Computed values

Within optB88-vdW//r²SCAN+rVV10, the reaction Cl* + HfCp(NMe2)3 → NMe2* + Hf(C5H5)Cl(NMe2)2 (HfCp(NMe2)3 = (cyclopentadienyl)tris(dimethylamido)hafnium) on α-cristobalite SiO2(101) with 4.9 Cl per nm² (1.63 nm² cell) (remark: not checked against measurements) is found to have a reaction energy from the separated reactants to the adsorbed products of -1.68 eV, a ΔE, separated reactants → separated products of -1.06 eV and a ΔE_des (gaseous product) of 0.62 eV. Within transition-state theory on ωB97M-V//r²SCAN+rVV10, the reaction Ru(cymene)(chd·H)* + H2 → RuH(cymene)(chd·H)* + H* (with that H on an atom that held the fragment) on amorphous Ta2O5 with 4.7 OH per nm², carrying the product of O-H* + Ru(cymene)(chd) → O-Ru(cymene)(chd·H)* (1.27 nm² cell, gas at 10 Pa) (remark: not checked against measurements; a lower path may exist; one patch of a glass that a learned potential made; the slab has a lower form; with estimated vibrations) is found to have a decadic logarithm of the rate coefficient in s⁻¹ for reaction out of the adsorbed state at 250 °C of 2.2. The reaction O-H* + ZnEt2 → O-ZnEt* + C2H6 (ZnEt2 = diethylzinc) on amorphous HfO2 with 6.7 OH/nm² (1.19 nm² supercell) was studied in HSE06-D3(BJ)//r²SCAN+rVV10 (remark: not checked against measurements; one patch of a glass that a learned potential made), where its reaction energy from the separated reactants to the adsorbed products equals -2.28 eV, its ΔE, separated reactants → separated products equals -1.97 eV, its reaction energy including product desorption, relative to the separated reactants, with the surface annealed equals -2.07 eV and its ΔE_des (gaseous product) equals 0.31 eV. Within transition-state theory on optB88-vdW//r²SCAN+rVV10, the reaction [C4H9S]* + Hf(NMe2)4 → NMe2* + [C4H9S]Hf(NMe2)3 (Hf(NMe2)4 = tetrakis(dimethylamido)hafnium) at a full inhibitor layer of butanethiol (bound by BuSH → C4H9S* + H*; 3.6 per nm²) on bare CoSi2(111) slab with a Si-Co-Si top trilayer (1.10 nm² slab cell, gas phase at 10 Pa) (remark: not checked against measurements; a higher saddle may lie on the way; from a constrained structure, not a true saddle; the true top may be higher; with estimated vibrations) is found to have a log10 of the site-normalised net rate (s⁻¹) at 150 °C, parallel reactions not considered of -39.5, a log10 of the site-normalised net rate (s⁻¹) at 250 °C, parallel reactions not considered of -33.4 and a log10 of the site-normalised net rate (s⁻¹) at 350 °C, parallel reactions not considered of -29.3. The reaction [C2H5O]* + HfCl4 → Cl* + [C2H5O]HfCl3 at a full inhibitor layer of ethanol (bound by EtOH → C2H5O* + ½ H2; 7.8 per nm²), less one molecule per cell, on bare cubic TaN(100), distorted (1.54 nm² cell, gas at 10 Pa) was studied in transition-state theory on rev-vdW-DF2//r²SCAN+rVV10 (remark: not checked against measurements; a higher saddle may lie on the way; an unconfirmed saddle; in the adsorbed product the ligand only bridges to the surface; its electronic state is in doubt; the ideal slab's distortion is peculiar to this cell; with estimated vibrations), where its base-10 logarithm of the reverse rate coefficient in s⁻¹ at 250 °C equals 7.1. The reaction O-H* + Ru(tmm)(CO)3 → O-Ru(CO)3(tmm·H)* (Ru(tmm)(CO)3 = tricarbonyl(trimethylenemethane)ruthenium) at a full inhibitor layer of bis(dimethylamino)dimethylsilane (bound by SiMe2(NMe2)2 + H* → SiC4H12N* + C2H7N; 2.0 per nm²), less one molecule per cell, on amorphous MoO3 with 4.1 OH per nm² (a model of molybdenum's native oxide) (1.46 nm² cell) was studied in r²SCAN+rVV10 (remark: an unconfirmed saddle; one patch of a glass that a learned potential made), where its length of the reacting H–C bond in the transition-state structure equals 1.36 Å, its length of the reacting Ru–O bond in the transition-state structure equals 3.78 Å, its length of the reacting O–H bond in the transition-state structure equals 1.34 Å and its length of the reacting Ru–C bond in the transition-state structure equals 2.41 Å. The reaction [C8H20NSi]* + Hf(NMe2)4 → NMe2* + [C8H20NSi]Hf(NMe2)3* (Hf(NMe2)4 = tetrakis(dimethylamido)hafnium) at a full inhibitor layer of butyl(dimethylamino)dimethylsilane (bound by SiMe2(nBu)(NMe2) → SiC8H20N* + ½ H2; 1.9 per nm²), less one molecule per cell, on clean ruthenium (0001) surface (1.57 nm² supercell) was studied in optB88-vdW//r²SCAN+rVV10 (remark: not checked against measurements; from a constrained structure, not a true saddle), where its transition-state level, with the zero of energy at the separated reactants equals 0.26 eV and its activation barrier relative to the adsorbed state equals 2.25 eV. Within rev-vdW-DF2//r²SCAN+rVV10, the reaction Mo(NtBu)2(NMe2)2 → Mo(NtBu)(NMe2)2* + NtBu* (Mo(NtBu)2(NMe2)2 = bis(tert-butylimido)bis(dimethylamido)molybdenum) at a full inhibitor layer of aniline (bound by aniline → C6H6N* + ½ H2; 2.7 per nm²), less one molecule per cell, on bare W(110) (1.48 nm² cell) (remark: not checked against measurements) is found to have a reaction energy from the separated reactants to the adsorbed products of -1.33 eV. Within transition-state theory on rev-vdW-DF2//r²SCAN+rVV10, the reaction [C8H17S]* + MoO2Cl2 → Cl* + [C8H17S]MoO2Cl* at a full inhibitor layer of 1-octanethiol (bound by OctSH → C8H17S* + ½ H2; 5.6 per nm²), less one molecule per cell, on bare TiN(100) (1.78 nm² cell, gas at 10 Pa) (remark: not checked against measurements; from a constrained structure, not a true saddle; the reference layer relaxed to a lower form; the top may be a constrained point on the way into the layer; the top of the way in, as none of the reaction's own was located; with estimated vibrations) is found to have an Arrhenius Ea of the reaction from the adsorbed state at 400 °C of 0.60 eV, a decadic logarithm of the rate coefficient in s⁻¹ for reaction out of the adsorbed state at 400 °C of 7.7 and a log10 of the reaction probability per surface collision at 400 °C of -6.9. Within transition-state theory on optB88-vdW//r²SCAN+rVV10, the reaction C4H12NOSi* + H2 → C4H13NOSi + H* at a full inhibitor layer of bis(dimethylamino)dimethylsilane (bound by SiMe2(NMe2)2 + H* → SiC4H12N* + C2H7N; 1.9 per nm²) on disordered RuO2 layer on Ru(0001), with 3.8 OH per nm² (a model of ruthenium's native oxide) (1.57 nm² cell, gas at 10 Pa) (remark: r2SCAN+rVV10 missed its lab check on layers' densities and losses; its electronic state is in doubt; one patch of a glass that a learned potential made; the loss may only thin the layer; the reference surface relaxed to a lower form; the surface rearranged as it relaxed) is found to have a log10 of the site-normalised net rate (s⁻¹) at 150 °C, parallel reactions not considered of -4.7, a log10 of the site-normalised net rate (s⁻¹) at 250 °C, parallel reactions not considered of -2.0, a log10 of the site-normalised net rate (s⁻¹) at 350 °C, parallel reactions not considered of -0.3 and a log10 of the site-normalised net rate (s⁻¹) at 450 °C, parallel reactions not considered of 0.9. Within transition-state theory on rev-vdW-DF2//r²SCAN+rVV10, the reaction MoOCl3* + H2 → MoHOCl2* + HCl on Cu2O(100) with 5.6 bridging OH per nm² (a model of copper's native oxide), carrying the product of O-H* + MoOCl4 → O-MoOCl3* + HCl (1.43 nm² slab cell, gas phase at 10 Pa) (remark: not checked against measurements; the precursor's own reaction is doubtful) is found to have a log10 of the site-normalised net rate (s⁻¹) at 150 °C, parallel reactions not considered of -9.3, a log10 of the site-normalised net rate (s⁻¹) at 250 °C, parallel reactions not considered of -7.0, a log10 of the site-normalised net rate (s⁻¹) at 350 °C, parallel reactions not considered of -5.4 and a log10 of the site-normalised net rate (s⁻¹) at 450 °C, parallel reactions not considered of -4.3. Within transition-state theory on optB88-vdW//r²SCAN+rVV10, the reaction HfCp(NMe2)3 → C11H22HfN3* + H* (by C-H scission; HfCp(NMe2)3 = (cyclopentadienyl)tris(dimethylamido)hafnium) at a full inhibitor layer of butyltrihydroxysilane (bound by Si(nBu)(OH)3 → SiC4H11O3* + ½ H2; 5.4 per nm²), less one molecule per cell, on clean copper (111) surface (1.48 nm² slab cell, gas phase at 10 Pa) (remark: not checked against measurements; a surface atom is drawn up, over an unknown barrier; from a constrained structure, not a true saddle; the final products' energy is unknown; the inhibitors move aside, over an unknown barrier; the reference layer relaxed to a lower form; with estimated vibrations) is found to have a log10 of the site-normalised net rate (s⁻¹) at 150 °C, parallel reactions not considered of -32.7, a log10 of the site-normalised net rate (s⁻¹) at 250 °C, parallel reactions not considered of -27.0 and a log10 of the site-normalised net rate (s⁻¹) at 350 °C, parallel reactions not considered of -23.0. Within transition-state theory on r²SCAN+rVV10, H2 adsorbed on amorphous Al2O3 at 7.2 OH per nm² with surface O-MoOF3* formed via O-H* + MoOF4 → O-MoOF3* + HF (1.11 nm² supercell) (remark: not checked against measurements; one patch of a glass that a learned potential made; the slab has a lower form) is found to have a log10 of the molecular desorption rate constant in s⁻¹ at 350 °C of 13.1 and a log10 of the molecular desorption rate constant in s⁻¹ at 450 °C of 13.1. Within transition-state theory on optB88-vdW//r²SCAN+rVV10, the reaction O-H* + HfCl4 → O-HfCl3* + HCl at a full inhibitor layer of (dimethylamino)trimethylsilane (bound by SiMe3(NMe2) + H* → SiC3H9* + C2H7N; 2.8 per nm²) on wurtzite-structure (B4) CoO(0001) with 5.7 bridging OH per nm², standing in for the native oxide of cobalt (1.40 nm² slab cell, gas phase at 10 Pa) (remark: not checked against measurements; from a constrained structure, not a true saddle; the inhibitors move aside, over an unknown barrier; the top may be a constrained point on the way into the layer; this method nearly closes the oxide's gap; with estimated vibrations) is found to have a decadic logarithm of the rate coefficient in s⁻¹ for reaction out of the adsorbed state at 250 °C of -5.7. The reaction N-H* + Hf(NMe2)4 → N-Hf(NMe2)3* + HNMe2 (Hf(NMe2)4 = tetrakis(dimethylamido)hafnium) at a full inhibitor layer of benzoic acid (bound by PhCOOH + NH2* → C7H5O2* + NH3; 4.3 per nm²), less one molecule per cell, on a-Si3N4 with 4.3 NH2/nm² and 4.3 NH/nm² (1.16 nm² supercell) was studied in ωB97M-V//r²SCAN+rVV10 (remark: not checked against measurements; a higher saddle may lie on the way; its edge-sharing tetrahedra may be unusually reactive; one patch of a glass that a learned potential made; the slab has a lower form), where its transition-state level, with the zero of energy at the separated reactants equals 2.60 eV, its activation barrier relative to the adsorbed state equals 3.42 eV and its change in transition-state energy due to the inhibitor (inhibited − uninhibited, most favorable site on each) equals 3.58 eV. Within r²SCAN+rVV10, the reaction Ru(dmbd)(CO)2* + H2 → Ru(dmbd)(CO)2(H2) (which leaves the surface) on hydroxylated monoclinic ZrO2(-111), with 4.5 bridging OH per nm², carrying the product of Ru(dmbd)(CO)3 → Ru(dmbd)(CO)2* + CO (1.33 nm² supercell) is found to have a dTS(Ru–H) of the bond formed in the reaction of 2.20 Å, a dTS(Ru–O) of the bond cleaved in the reaction of 3.10 Å, a lower bound on the imaginary frequency of the transition state of 135 cm-1 and a ZPE(TS) − ZPE(separated reactants) of 0.03 eV.